Calculated properties

Pb4C3Ge (P-4m2), neutral Pb vacancy (next to 4 C), 32-atom cell; PBEsol (remark: doubtful); density of states within about 0.4 eV of the Fermi level 0.267 states/eV per atom
TiO2 (Pnma), (001) surface, 18.0 Å film; HSE06; electron affinity 3.36 eV; vs lab value: TiO2 (rutile, P42/mnm): electron affinity = 4 eV (single crystal, vacuum-reduced n-type, derived using Au work function 4.9 eV, Au Schottky barrier height)
ZrSeTe (P3m1); WC; density of states within about 0.2 eV of the Fermi level 0.264 states/eV per atom; mean Fermi velocity 4.271 10⁵ m/s
diamond-cubic Ge (Fd-3m), (001) surface, 12.8 Å film, hydrogen-capped; PBEsol; distance between the film's outermost nuclei other than H 11.23 Å; shortest distance between two atoms other than H 2.435 Å
BaSrF₂ClI (Pm); WC (remark: doubtful: it includes the strain energy of another functional's geometry); energy of formation -3.12 eV/atom
CoGa, (110) slab, slab thickness of about 12 Å; r2SCAN; density of states within about 0.2 eV of the Fermi level 0.534 states/eV per atom
ordered Zr₀.₅Ti₀.₅S₂ (Pc); PBE; density 3.908 g/cm³; mean distance to the nearest neighbour 2.456 Å; lattice constant a 6.006 Å; lattice constant b 6.275 Å; lattice constant c 6.030 Å; β of the conventional cell 91.23 °
ordered Mg₀.₄Zn₀.₆Te (R3m), (010) surface plane, 8.7-Å-thick slab; PBEsol; electron affinity 3.34 eV